Simulation summary

[ωB97X-D3(BJ)] gaseous BCl2OCH2CH3: dipole moment = 2.72 D
[rev-vdW-DF2] gaseous Ti(C9H20N3)2Cl2 (C9H20N3 has SMILES CCN=C([N-]C(C)(C)C)N(C)C), from the crystal with space group P21/c, 4 formula units per primitive cell, hypothetical packing copied from the Zr analogue, an ordered model of a disordered crystal: dipole moment = 7.17 D, ⟨Ti–Cl⟩ = 2.300 Å, ⟨Ti–N⟩ = 2.100 Å
[ωB97X-D3(BJ)] gaseous Ir(CH2CHCHCH2)(NH2NH): dipole moment = 2.82 D
[ωB97X-D3(BJ)] gaseous Ni(HCOO)(acac), acac: acetylacetonate (remark: a ground state's spin is unsure): dipole moment = 3.26 D